* In2SrAsP (P-3m1, #164): r2SCAN+rVV10 density 5.19 g/cc, energy relative to competing phases 4 meV atom⁻¹, cohesive energy 3.55 eV per atom
* Ag2AuIn6 (I4/mmm): r2SCAN density 8.49 g/cc, energy relative to competing phases 3 meV atom⁻¹, cohesive energy 2.76 eV per atom, density of states at the Fermi energy 0.34 per eV per atom
* Dy2SbO2 (I4/mmm, #139): r2SCAN density 8.17 g/cc, energy relative to competing phases -40 meV atom⁻¹, density of states at the Fermi energy 0.12 per eV per atom
* Sn3Cs4I2Br10 (Cm, #8), spin-restricted: r2SCAN+rVV10 density 4.46 g/cc, cohesive energy 2.98 eV per atom